Formula, Symmetry, Case, Theory, Remark, Substitution energy [eV]
BaP10Si7, "P1, no. 1", "P-site Te (site 3 of 10), 1 in 20", PBEsol+D3(BJ), doubtful: it includes the strain energy of another functional's geometry, 1.08
Y4IrIn, F-43m, "Co substituting for Ir, 1 in 4", SevenNet-l3i5 (machine-learned potential), -, 1.64